{"compound": "Mg4N8Ta3Zr", "space_group": "R-3m", "method": "r2SCAN", "single-crystal elastic constant C11 [GPa]": 490, "single-crystal elastic constant C12 [GPa]": 116, "single-crystal elastic constant C13 [GPa]": 94.0, "single-crystal elastic constant C33 [GPa]": 424, "single-crystal elastic constant C44 [GPa]": 125, "single-crystal elastic constant C14 [GPa]": 6.8}
{"compound": "SrGeF6", "space_group": "R-3m", "method": "r2SCAN shifted to the HSE06 gap", "index of refraction at 589 nm for light polarized perpendicular to the c-axis": 1.47, "refractive index along the c axis at 589 nm": 1.49}